gaseous MoCl5(OMe2)⁻, triplet, anion of: pentachloro(dimethyl ether)molybdenum by PBE0-D3(BJ)//ωB97X-D3(BJ) (remark: the singlet is spin-contaminated, so the true gap is probably about twice this) -> electronic energy of the singlet relative to the triplet 0.36 eV
gaseous ZrCp2, name: bis(cyclopentadienyl)zirconium by r2SCAN-D4//ωB97X-D3(BJ) (remark: the singlet is spin-contaminated, so the true gap is probably about twice this) -> electronic energy of the singlet relative to the triplet 0.17 eV
gaseous CCl⁻, triplet, anion of: chloromethylidyne radical by r2SCAN-D4//ωB97X-D3(BJ) (remark: the singlet is spin-contaminated, so the true gap is probably about twice this) -> electronic energy of the singlet relative to the triplet 0.33 eV
gaseous MoH2Cl3⁺, triplet, rearranged, cation of: trichlorodihydridomolybdenum by B2GP-PLYP-D3(BJ)//ωB97X-D3(BJ) (remark: the singlet is spin-contaminated, so the true gap is probably about twice this) -> electronic energy of the singlet relative to the triplet 0.30 eV
gaseous WF2Cl3⁻, triplet, anion of: trichlorodifluorotungsten by ωB97M-V//ωB97X-D3(BJ) (remark: the singlet is spin-contaminated, so the true gap is probably about twice this) -> electronic energy of the singlet relative to the triplet 0.28 eV
gaseous TaFCl⁺, triplet, cation of: chlorofluorotantalum by PBE0-D3(BJ)//ωB97X-D3(BJ) (remark: the singlet is spin-contaminated, so the true gap is probably about twice this) -> electronic energy of the singlet relative to the triplet 0.22 eV
gaseous MoF2Cl⁺, triplet, cation of: chlorodifluoromolybdenum by r2SCAN-D4//ωB97X-D3(BJ) (remark: the singlet is spin-contaminated, so the true gap is probably about twice this) -> electronic energy of the singlet relative to the triplet 0.23 eV
gaseous NiCl2(C2H4), name: dichloro(ethylene)nickel by ωB97M-V//ωB97X-D3(BJ) (remark: the singlet is spin-contaminated, so the true gap may differ much) -> electronic energy of the singlet relative to the triplet 0.46 eV
gaseous IrCl(PF3), name: chloro(trifluorophosphine)iridium by r2SCAN-D4//ωB97X-D3(BJ) (remark: the singlet is spin-contaminated, so the true gap may differ much) -> electronic energy of the singlet relative to the triplet 0.09 eV
gaseous NiH⁺, triplet, cation of: nickel monohydride by B2GP-PLYP-D3(BJ)//ωB97X-D3(BJ) (remark: the singlet is spin-contaminated, so the true gap may differ much) -> electronic energy of the singlet relative to the triplet 0.58 eV
gaseous RhH, name: rhodium monohydride by PBE0-D3(BJ)//ωB97X-D3(BJ) (remark: the singlet is spin-contaminated, so the true gap may differ much) -> electronic energy of the singlet relative to the triplet 0.24 eV
gaseous NiOI⁻, triplet, anion of: iodooxonickel by r2SCAN-D4//ωB97X-D3(BJ) (remark: the singlet is spin-contaminated, so the true gap is probably about twice this) -> electronic energy of the singlet relative to the triplet 0.45 eV